tetragonal ordered Zr<sub>0.5</sub>Ti<sub>0.5</sub>SiO<sub>4</sub> (I-4m2) / MN15-L / lowest photon energy hν with α ≥ 10 μm⁻¹ 3.986 eV / spectral reflectance at 589 nm 12.62 % / index of refraction n for 589 nm light 2.102 / k (589 nm) 0.000 / index of refraction n for 193 nm light 2.233 / k (193 nm) 0.646